First-principles data

Crystal  Space group  Theory  Result
BaTeF  C2/m  r²SCAN  r2SCAN E_g w/o SOC 1.64 eV
ScCo2B2C  I4/mmm  r²SCAN  G 95.5 GPa; modulus of elasticity 249 GPa; Poisson's ratio (μ) 0.30; ρ 5.46 g cm⁻³; K 211 GPa; A^U 0.66
BaAgZnBi2  #119  r2SCAN+rVV10  formation energy -0.4 eV per atom
Y2AgAu4Al3  P-4m2  r²SCAN  yttrium electric field gradient (V_zz) 3.55 ×10²¹ V/m²; (V_xx − V_yy)/V_zz at the Y site 0.04; silver electric field gradient (V_zz) -1.72 ×10²¹ V/m²; (V_xx − V_yy)/V_zz at the Ag site 0.00
YCu4Ga8  I4/mmm  r²SCAN  closest Cu–Ga contact distance 2.56 angstrom; nearest-neighbour spacing d(Ga–Ga) 2.67 angstrom; closest Y–Ga contact distance 3.02 angstrom
Sc3MgGa2  #123  r²SCAN  average Bader volume per Sc atom 13.8 Å³; average Bader volume per Mg atom 13.9 Å³; average Bader volume per Ga atom 28.4 Å³
C20H24Cd2Cl4N2O4  P-1  r2SCAN+rVV10  C44 5.2 GPa; C55 5.2 GPa; C66 7.9 GPa; C14 1.4 GPa; C15 -1.9 GPa; C16 -0.2 GPa
La3Ni9Si2  Immm  r²SCAN  L* (CIELAB colour) 80; a* coordinate in CIELAB color space -1; b* (CIELAB color) 5; chroma C* 6
Rb2TbTmTe4  #10  r2SCAN+rVV10  formation energy -1.6 eV per atom
Rb2SbBr5  #107  r²SCAN  r2SCAN E_g w/o SOC 2.88 eV
TmFe4B  #191  r²SCAN  B site magnetic moment without 4f moments -0.19 μ_B
Ti4AlSiN2  #187  r²SCAN  incompressibility 178 GPa
Ba3InGe  #12  r²SCAN  indium electric field gradient (V_zz) -12.8 ×10²¹ V/m²; (V_xx − V_yy)/V_zz at the In site 0.28; magnitude of the In quadrupole coupling constant 239 MHz; In NQR frequency ν_NQR (highest line) 39.7 MHz; germanium electric field gradient (V_zz) 6.43 ×10²¹ V/m²; (V_xx − V_yy)/V_zz at the Ge site 0.06
KCd(NO2)3  #146  r²SCAN  C11 51.5 GPa; C12 27.3 GPa; C13 28.8 GPa; C33 45.3 GPa; C44 20.2 GPa; C14 7.5 GPa
K2NiSb2  #63  r2SCAN+rVV10 shifted to the HSE06 gap  n_a(589 nm) 2.33; b-axis refractive index at 589 nm 3.27; n_c(589 nm) 4.38
Li4Sm3DyTe8  R-3m  r2SCAN+rVV10  valence-band separation E_v1 − E_v2 0.02 eV
TlMoO2F3  Imma  r2SCAN+rVV10 shifted to the HSE06 gap  n_a(589 nm) 2.11; b-axis refractive index at 589 nm 1.82; n_c(589 nm) 1.94
NaCu3MnS4  #215  HSE06  theoretical E_gap 0.0 eV
Ta3Te4Se2  #12  r2SCAN+rVV10  imaginary part of the interband dielectric function at 3 eV 7.6; imaginary part of the interband dielectric function at 5 eV 9.9
YZnGa3  #5  r²SCAN  unscreened intraband plasma energy 3.61 eV; minimum unscreened plasma energy over polarizations 3.31 eV; energy of the lowest plasmon mode 14.03 eV; plasmonic FOM (−Re ε/Im ε) at 633 nm 0.08; solar energy absorption of an opaque layer 38 %; visible light transmittance of a 10 nm film 16 %
ScRuSn2  #139  r²SCAN  ρλ figure of merit along the worst transport axis 16.5 ×10⁻¹⁶ Ω m²
W3MoS8  #187  r2SCAN+rVV10  molybdenum electric field gradient (V_zz) -7.79 ×10²¹ V/m²; (V_xx − V_yy)/V_zz at the Mo site 0.00; magnitude of the Mo quadrupole coupling constant 4.15 MHz; Mo NQR frequency ν_NQR (highest line) 1.24 MHz
CsRaPSe4  P21/m  r2SCAN+rVV10  theoretical E_gap 1.8 eV
Rh4In3Sn  I4/mmm  r²SCAN  average Bader charge of Rh -0.70 e; average Bader charge of In 0.70 e; average Bader charge of Sn 0.69 e
YCo3  #63  r²SCAN  unscreened plasma frequency 2.56 eV; rms Fermi velocity ⟨v_F²⟩^(1/2) 2.46 ×10⁵ m/s; ρλ 22.9 ×10⁻¹⁶ Ω m²; plasma frequency along the direction where it is lowest 2.13 eV; maximum plasma energy ħω_p 2.85 eV; ρλ along the most favorable axis 19.8 ×10⁻¹⁶ Ω m²
La4AsP3  #65  r2SCAN+rVV10  average Bader charge of La 1.71 e; average Bader charge of As -1.66 e; average Bader charge of P -1.72 e
CaY2Ni4Ga2  #12  r²SCAN  average Bader volume per Ca atom 14.3 Å³; average Bader volume per Y atom 16.5 Å³; average Bader volume per Ni atom 18.7 Å³; average Bader volume per Ga atom 19.8 Å³
Rb3Ag2F6  #139  r²SCAN  DOS at the Fermi level 0.15 per eV per atom
La3SbAsN  #11  r2SCAN+rVV10  closest La–N contact distance 2.23 angstrom; closest La–As contact distance 2.95 angstrom; closest La–Sb contact distance 3.23 angstrom
CaCoGa3  #12  r²SCAN  DOS at the Fermi level 0.30 per eV per atom
Y3IrGa5  #189  r²SCAN  Y 4d PDOS per atom integrated over occupied states 2.0; occupied Y 4d band centre relative to E_F -2.24 eV; Ir 5d PDOS per atom integrated over occupied states 8.0; occupied Ir 5d band centre relative to E_F -2.52 eV; Ga 4s PDOS per atom integrated over occupied states 1.0; occupied Ga 4s band centre relative to E_F -6.58 eV
TaNiP8  #163  r²SCAN  unscreened intraband plasma energy 2.94 eV; solar energy absorption of an opaque layer 45 %; visible light transmittance of a 10 nm film 24 %; energy width ΔE of the hyperbolic window 0.00 eV; interband ε_2 averaged over 800–2500 nm 40